{"compound": "rhombohedral ordered In₀.₅Ga₀.₅S", "space_group": "R3m, no. 160", "system": "on the lattice of InGaSe2", "method": "PBE+D3(BJ)", "shear modulus (Hill average) [GPa]": 11.60, "Young's modulus (Hill average) [GPa]": 26.07, "elastic constant C11 [GPa]": 60.96, "elastic constant C12 [GPa]": 10.71, "elastic constant C13 [GPa]": 1.02}
{"compound": "orthorhombic ordered Zn₀.₈Hg₀.₂Te", "space_group": "Imm2, no. 44", "method": "PET-MAD-S 1.6+D3(BJ) (machine-learned potential)", "shear modulus (Hill average) [GPa]": 21.33, "Young's modulus (Hill average) [GPa]": 55.68, "Poisson's ratio (Hill average)": 0.305, "longitudinal speed of sound in a polycrystal [km/s]": 3.487, "transverse speed of sound in a polycrystal [km/s]": 1.847, "elastic Debye temperature [K]": 199.6}
{"compound": "orthorhombic ordered SrHf₀.₅Zr₀.₅O₃", "space_group": "Pmm2, no. 25", "method": "MACE-MPA-0 (machine-learned potential)", "shear modulus (Hill average) [GPa]": 59.92, "Young's modulus (Hill average) [GPa]": 157.6}
{"compound": "tetragonal InNaO", "space_group": "P4/mmm, no. 123", "method": "SevenNet-l3i5 (machine-learned potential)", "shear modulus (Hill average) [GPa]": 35.40, "Young's modulus (Hill average) [GPa]": 80.62, "highest zone-centre vibration of the computed cell [cm⁻¹]": 335.2}
{"compound": "triclinic AuIn₂Sb₂", "space_group": "P-1, no. 2", "method": "PET-OMAD-S (machine-learned potential)", "shear modulus (Hill average) [GPa]": 10.88, "Young's modulus (Hill average) [GPa]": 30.68, "Poisson's ratio (Hill average)": 0.410, "longitudinal speed of sound in a polycrystal [km/s]": 2.808, "transverse speed of sound in a polycrystal [km/s]": 1.097, "elastic Debye temperature [K]": 127.2}
{"compound": "tetragonal MnFe₂Ni₂", "space_group": "P4/mmm, no. 123", "method": "MEAM (force field)", "shear modulus (Hill average) [GPa]": 59.68, "Young's modulus (Hill average) [GPa]": 160.1, "elastic constant C11 [GPa]": 293.5, "elastic constant C12 [GPa]": 84.97, "elastic constant C13 [GPa]": 125.7, "elastic constant C33 [GPa]": 255.1}
{"compound": "cubic ordered InSb₀.₇₅P₀.₂₅", "space_group": "P-43m, no. 215", "method": "PET-OMat-S (machine-learned potential)", "shear modulus (Hill average) [GPa]": 20.50, "Young's modulus (Hill average) [GPa]": 52.82, "elastic constant C11 [GPa]": 59.49, "elastic constant C12 [GPa]": 32.68, "elastic constant C44 [GPa]": 27.25}
{"compound": "B2 TaMo", "method": "SevenNet-0 (machine-learned potential)", "shear modulus (Hill average) [GPa]": 42.20, "Young's modulus (Hill average) [GPa]": 119.5, "elastic constant C11 [GPa]": 299.3, "elastic constant C12 [GPa]": 203.8, "elastic constant C44 [GPa]": 38.84, "Poisson's ratio (Hill average)": 0.415}
{"compound": "Sc2YAl2N5", "space_group": "R-3m", "method": "PET-MAD-S 1.6+D3(BJ) (machine-learned potential)", "shear modulus (Hill average) [GPa]": 146.9, "Young's modulus (Hill average) [GPa]": 356.9, "elastic constant C11 [GPa]": 415.2, "elastic constant C12 [GPa]": 125.0, "elastic constant C13 [GPa]": 81.62, "elastic constant C33 [GPa]": 467.7}
{"compound": "tetragonal ordered In₀.₅Ga₀.₅P", "space_group": "P-4m2, no. 115", "system": "on the lattice of InGaAs2", "method": "PBE", "shear modulus (Hill average) [GPa]": 32.20, "Young's modulus (Hill average) [GPa]": 71.82, "elastic constant C11 [GPa]": 78.29, "elastic constant C12 [GPa]": 1.46, "elastic constant C13 [GPa]": 13.69, "elastic constant C33 [GPa]": 65.69}
{"compound": "ZrTaSi2", "space_group": "Pmc21", "method": "PET-MAD-S 1.6 (machine-learned potential)", "shear modulus (Hill average) [GPa]": 102.5, "Young's modulus (Hill average) [GPa]": 255.8}
{"compound": "rhombohedral ordered Cd₀.₅Zn₀.₅SiO₃", "space_group": "R3, no. 146", "method": "PBEsol", "shear modulus (Hill average) [GPa]": 62.36, "Young's modulus (Hill average) [GPa]": 163.0, "elastic constant C11 [GPa]": 375.9, "elastic constant C12 [GPa]": 138.9, "elastic constant C13 [GPa]": 55.14}
{"compound": "hexagonal NbRh₆Ge₆", "space_group": "P6/mmm, no. 191", "method": "MACE-MPA-0 (machine-learned potential)", "shear modulus (Hill average) [GPa]": 66.45, "Young's modulus (Hill average) [GPa]": 178.3, "elastic constant C11 [GPa]": 267.6, "elastic constant C12 [GPa]": 134.5, "elastic constant C13 [GPa]": 128.8, "elastic constant C33 [GPa]": 386.3}
{"compound": "tetragonal CdZnTiSe₄", "space_group": "I-4, no. 82", "method": "PET-OMAD-S (machine-learned potential)", "shear modulus (Hill average) [GPa]": 12.73, "Young's modulus (Hill average) [GPa]": 33.50, "elastic constant C11 [GPa]": 47.04, "elastic constant C12 [GPa]": 30.17, "elastic constant C13 [GPa]": 21.22, "elastic constant C33 [GPa]": 38.16}
{"compound": "Ge2Si", "space_group": "P3m1", "method": "LDA", "shear modulus (Hill average) [GPa]": 59.64, "Young's modulus (Hill average) [GPa]": 143.9, "elastic constant C11 [GPa]": 169.3, "elastic constant C12 [GPa]": 44.12, "elastic constant C13 [GPa]": 32.54}
{"compound": "NaLiTa2O6", "space_group": "Pmm2", "method": "SevenNet-0+D3(BJ) (machine-learned potential)", "shear modulus (Hill average) [GPa]": 74.63, "Young's modulus (Hill average) [GPa]": 194.9, "Poisson's ratio (Hill average)": 0.306, "longitudinal speed of sound in a polycrystal [km/s]": 6.410, "transverse speed of sound in a polycrystal [km/s]": 3.391, "elastic Debye temperature [K]": 486.5}
{"compound": "orthorhombic MgSiAs₂ (magnesium silicon arsenide)", "space_group": "Pna2₁, no. 33", "method": "PET-OMAD-S (machine-learned potential)", "shear modulus (Hill average) [GPa]": 25.53, "Young's modulus (Hill average) [GPa]": 66.99, "Poisson's ratio (Hill average)": 0.312, "longitudinal speed of sound in a polycrystal [km/s]": 5.113, "transverse speed of sound in a polycrystal [km/s]": 2.672, "elastic Debye temperature [K]": 310.8}
{"compound": "hexagonal HfVN₂", "space_group": "P-6m2, no. 187", "method": "PET-MAD-S 1.6 (machine-learned potential)", "shear modulus (Hill average) [GPa]": 185.1, "Young's modulus (Hill average) [GPa]": 454.0, "elastic constant C11 [GPa]": 525.5, "elastic constant C12 [GPa]": 162.1, "elastic constant C13 [GPa]": 117.9, "elastic constant C33 [GPa]": 646.1}
{"compound": "tetragonal CoNiCu₂", "space_group": "P4mm, no. 99", "method": "PET-OMat-S (machine-learned potential)", "shear modulus (Hill average) [GPa]": 69.65, "Young's modulus (Hill average) [GPa]": 183.4, "elastic constant C11 [GPa]": 289.2, "elastic constant C12 [GPa]": 75.62, "elastic constant C13 [GPa]": 138.5, "elastic constant C33 [GPa]": 215.3}
{"compound": "monoclinic ordered ZnSe₀.₅Te₀.₅", "space_group": "P2, no. 3", "method": "Stillinger-Weber (force field)", "remark": "doubtful: it relaxed to a cell whose proportions differ from the given one's by over 8%", "shear modulus (Hill average) [GPa]": 24.75, "Young's modulus (Hill average) [GPa]": 68.19}
{"compound": "SiGe", "space_group": "Imm2", "method": "SevenNet-l3i5 (machine-learned potential)", "shear modulus (Hill average) [GPa]": 38.64, "Young's modulus (Hill average) [GPa]": 99.49, "Poisson's ratio (Hill average)": 0.287, "Vickers hardness (empirical estimate) [GPa]": 5.834, "longitudinal speed of sound in a polycrystal [km/s]": 5.830, "transverse speed of sound in a polycrystal [km/s]": 3.184}
{"compound": "BC8 silicon", "measured": "Si (Fd-3m): shear modulus = 63.7 GPa (300 K, sqrt(C44(C11-C12)/2) from single-crystal constants), Poisson's ratio = 0.22 (298 K), longitudinal speed of sound = 9.04 km/s; Si (cubic, Fd-3m): Knoop hardness = 1150 kgf/mm² (298 K); Si (phase not stated): Young's modulus = 164 GPa (polycrystal, indentation modulus, as-grown fluidized-bed granules, nanoindentation)", "method": "SCC-DFTB (tight binding)", "shear modulus (Hill average) [GPa]": 59.26, "Young's modulus (Hill average) [GPa]": 148.6, "energy relative to the Cmcm structure [meV/atom]": 73.67, "Poisson's ratio (Hill average)": 0.254, "Vickers hardness (empirical estimate) [GPa]": 8.948, "longitudinal speed of sound in a polycrystal [km/s]": 8.446}
{"compound": "tetragonal Ga₃PAs₂", "space_group": "I-4m2, no. 119", "system": "on the lattice of In3PAs2", "method": "PET-OMAD-S (machine-learned potential)", "shear modulus (Hill average) [GPa]": 30.36, "Young's modulus (Hill average) [GPa]": 60.87, "elastic constant C11 [GPa]": 62.47, "elastic constant C12 [GPa]": -4.89, "elastic constant C13 [GPa]": 3.20, "elastic constant C33 [GPa]": 55.54}
{"compound": "orthorhombic NdCoB₂", "space_group": "Pmn2₁, no. 31", "method": "PET-OMat-S (machine-learned potential)", "shear modulus (Hill average) [GPa]": 46.45, "Young's modulus (Hill average) [GPa]": 123.7}